Simulation summary

* orthorhombic Sr2Pt5Cu5 [Pmmm, no. 47]: r²SCAN (remark: metallic, and in good metals electrons carry most of the heat) Pugh ratio (K/G) 2.20, speed of sound (longitudinal) 4.32 km s⁻¹, transverse elastic wave velocity v_t 2.30 km s⁻¹, Debye-averaged speed of sound 2.57 km s⁻¹, θ_D 297 K, minimum lattice contribution to the thermal conductivity 0.75 W m⁻¹ K⁻¹
* rhombohedral MnGe6Se8 [R-3, no. 148]: r²SCAN+rVV10 shifted to the HSE06 gap refractive index at 589 nm (E ⊥ c) 4.71, refractive index n in the crystallographic c direction at λ = 589 nm 3.29
* triclinic Li2PbCeCl8 [P-1, no. 2]: r²SCAN+rVV10 main component V_zz of the EFG tensor at Ce 9.98 ×10²¹ V/m², Ce quadrupolar asymmetry parameter η_Q 0.27
* monoclinic KAg(NO3)2 [P21/c, no. 14]: r²SCAN convex hull distance ΔE_hull 0.0 meV per atom, energy of cohesion 3.72 eV atom⁻¹, volumetric mass density 3.28 g/cm^3 [measured: KAg(NO3)2 (monoclinic): density = 3.219 g/cm³]
* chalcopyrite CuGaTe2: r²SCAN+rVV10 VBM-referenced center of mass of the occupied Te 5s partial DOS -11.91 eV, electron occupation of the 5p subshell per tellurium atom 4.4, VBM-referenced center of mass of the occupied Te 5p partial DOS -3.45 eV
* RaFe2F7 [P-1]: r²SCAN+U magnetization 0.083 T
* Hg2SnSiAs4 [I-4]: r²SCAN+rVV10 C16 0.6 GPa
* TiNb2Ge2 [P4/mbm]: r²SCAN main component V_zz of the EFG tensor at Ti -1.29 ×10²¹ V/m², Ti quadrupolar asymmetry parameter η_Q 0.00, magnitude of e²qQ/h at the Ti site 7.68 MHz, highest-frequency Ti NQR line 1.65 MHz, main component V_zz of the EFG tensor at Nb 1.93 ×10²¹ V/m², Nb quadrupolar asymmetry parameter η_Q 0.94
* triclinic CsPTeO5 [P-1, no. 2]: r²SCAN electron occupation of the 5p subshell per tellurium atom 1.9, VBM-referenced center of mass of the occupied Te 5p partial DOS -4.54 eV, electron occupation of the 2p subshell per oxygen atom 5.0, VBM-referenced center of mass of the occupied O 2p partial DOS -2.70 eV
* tetragonal Ta2NbV [P4/mmm, no. 123]: r²SCAN CIELAB lightness L* 77, CIELAB a* (+ red, − green) 0.00, b* value 1, chroma C* 1
* hexagonal La2CuZnSi2 [P-6m2, no. 187]: r²SCAN volume per atom 22.1 Å^3/atom
* WMo4 [C2/m]: r²SCAN tungsten 5d density of states at the Fermi energy per eV per tungsten atom 0.38, molybdenum 4d density of states at the Fermi energy per eV per molybdenum atom 0.47
* Nb2CoRh [P4/mmm]: r²SCAN rigidity modulus 62.4 GPa, tensile modulus 170 GPa, Poisson's ratio σ 0.36, volumetric mass density 9.59 g/cm^3, bulk modulus (K) 200 GPa, universal elastic anisotropy index 1.1
* tetragonal FePt6Al [P4/mmm, no. 123]: r²SCAN main component V_zz of the EFG tensor at Fe -0.98 ×10²¹ V/m², Fe quadrupolar asymmetry parameter η_Q 0.36, main component V_zz of the EFG tensor at Al -0.07 ×10²¹ V/m², Al quadrupolar asymmetry parameter η_Q 0.31, magnitude of e²qQ/h at the Al site 0.265 MHz, highest-frequency Al NQR line 0.078 MHz
* tetragonal Sr2Au3Ga4Sb [P-4m2, no. 115]: r²SCAN CIELAB lightness L* 79, CIELAB a* (+ red, − green) 3, b* value 0.00, chroma C* 3
* monoclinic NaNbOCl4 [C2, no. 5]: r²SCAN+rVV10 shifted to the HSE06 gap long-wavelength limit of the optical refractive index n_∞ 1.97, ε_∞ 3.90, refractive index n (λ = 589 nm) 2.06, static electronic birefringence 0.127, birefringence Δn at 589 nm 0.172, Abbe number V_d 14
* MnP-type PdGe [Pnma]: r²SCAN nearest-neighbour bond length d(Pd–Ge) 2.49 Å
* C10H4Cl2N4S4 [P21/c]: r²SCAN+rVV10 conduction-band density-of-states effective mass 1.5 m_e, effective DOS N_c (T = 300 K) 4.8e+19 per cm³, gap to the next-higher conduction band 0.09 eV, m_h* 3.8 m_e, effective hole mass for density of states calculations 6.9 m_e, effective density of states in the valence band at 300 K 4.5e+20 per cm³
* MoPt2-type VNi2: r²SCAN shortest Ni–Ni distance 2.49 Å, nearest-neighbour bond length d(V–Ni) 2.50 Å
* tetragonal Y2Fe3Si5 [P4/mnc, no. 128]: r²SCAN electron occupation of the 4d subshell per yttrium atom 2.4, band center ε_4d − E_F of occupied Y states -3.07 eV, electron occupation of the 3d subshell per iron atom 7.1, band center ε_3d − E_F of occupied Fe states -1.92 eV, electron occupation of the 3p subshell per silicon atom 2.8, band center ε_3p − E_F of occupied Si states -4.00 eV
* triclinic BaCu(CO3)2 [P-1, no. 2]: r²SCAN+U electron occupation of the 2p subshell per oxygen atom 4.9, VBM-referenced center of mass of the occupied O 2p partial DOS -3.27 eV
* monoclinic NaLiAc2Te4 [P2/m, no. 10]: r²SCAN+rVV10 electron effective mass at 10° from [10−1] 0.42 m_e, electron effective mass along the b axis 0.46 m_e, electron effective mass at 13° from [101] 0.49 m_e
* monoclinic Ba2VO4 [P21/c, no. 14]: r²SCAN+U shifted to the HSE06 gap computed absorption onset relative to the band gap 0.09 eV, threshold energy for direct absorption of 10 per micrometer 5.89 eV, α_direct at λ = 589 nm 0.00 per μm, photovoltaic efficiency limit of a 0.5 μm film from direct optical transitions 7.0 %
* tetragonal Nb2VO6 [P42/mnm, no. 136]: r²SCAN+U band gap pressure coefficient -5.4 meV/GPa, computed derivative of the band gap with respect to ln V 1.06 eV, computed direct-gap volume deformation potential a_V 0.85 eV, logarithmic volume derivative of the magnetic moment 0.41, bulk modulus (K) 197 GPa
* orthorhombic La4SiSbN [Cmcm, no. 63]: r²SCAN+rVV10 C11 113 GPa, C12 55.1 GPa, C13 31.8 GPa, C22 95.8 GPa, C23 49.5 GPa, C33 116 GPa
* rhombohedral Tl3Er3PaS8 [R-3m, no. 166]: r²SCAN+rVV10 (remark: 4f levels left out) convex hull distance ΔE_hull 32 meV per atom, volumetric mass density 6.55 g/cm^3, M_tot (excl. 4f) 0.00 μB per formula unit, SOC-corrected formation energy -1.710 eV atom⁻¹
* monoclinic Ni5Si3 [C2/c, no. 15]: r²SCAN enthalpy of formation -0.49 eV atom⁻¹
* monoclinic RbGeAt3 [P21/m, no. 11]: r²SCAN+rVV10 enthalpy of formation -0.68 eV atom⁻¹
* monoclinic Ba2CrUS6 [C2/m, no. 12]: HSE computed E_g 1.68 eV
* tetragonal Ti5NbSn2 [I4/mmm, no. 139]: r²SCAN electron occupation of the 5p subshell per tin atom 3.2, band center ε_5p − E_F of occupied Sn states -3.16 eV
* Mg2CoNi2Zn5 [P4/mbm]: r²SCAN magnitude of e²qQ/h at the Co site 33.9 MHz, highest-frequency Co NQR line 7.22 MHz, main component V_zz of the EFG tensor at Ni -1.21 ×10²¹ V/m², Ni quadrupolar asymmetry parameter η_Q 0.69, magnitude of e²qQ/h at the Ni site 4.73 MHz, highest-frequency Ni NQR line 2.54 MHz
* orthorhombic Mg2Pd5Bi [Pbam, no. 55]: r²SCAN plasma energy ħω_p 3.54 eV, RMS Fermi velocity 4.44 ×10⁵ m/s, ρ_0λ product 19.1 ×10⁻¹⁶ Ω m², smallest intraband plasma frequency 3.12 eV, maximum plasma frequency 3.87 eV, ρ × λ (best axis) 16.3 ×10⁻¹⁶ Ω m²